First-principles data

Si(100)-(2×1), with one H on each dimer atom, band of the antisymmetric deformation of CH3 bonded to C (12 modes per cell) at the reacting site after the step Si-H* + Mo(NtBu)2(NMe2)2 → Si-Mo(NtBu)2(NMe2)* + HNMe2, 1.2 nm² cell
functional: r²SCAN+rVV10
remark: not checked against measurements; the product may have lower forms
IIR per cell (E ⊥ surface): 12 km/mol

SiBr₂Cl* → SiBr₂* + Cl* on the Sc/Si-terminated ScSi(010) surface (lattice constants c < a < b)
functional: optB88-vdW//rev-vdW-DF2
remark: not checked against measurements
reaction energy E_rxn, non-interacting separate adsorbates: -1.30 eV

magnesium monoxide (space group Fm-3m), Zr_{Mg}, charge +1, spin 1/2, about D4h symmetry, nucleus: O with 6 Mg at 2.07 to 2.11 Å, 4.71 Å from the atom with the most spin, mean of 8 alike
functional: hybrid DFT (HSE06)
¹⁷O Fermi contact term: -1.07 MHz
axial component of the ¹⁷O hyperfine tensor, (A∥ − A_iso)/2: -0.21 MHz
CQ(¹⁷O): 0.16 MHz
η_EFG: 0.14
local spin population from Voronoi analysis: 0.001 electrons

amorphous WO3, reaction W-O + H2 → W-H + H-O of one molecule with one W-O bond, at one 1.69 Å bond picked as typical, with the attacked W bonded to 5 O, and the leaving O to 1 W
functional: PBE0-D3(BJ) on r²SCAN+rVV10 geometries
remark: not checked against measurements; a learned potential made the glass; its cells are open ones, with large voids; the search is unsure in glasses with a metal
ΔE(free molecule + empty glass → pre-reaction complex): -0.08 eV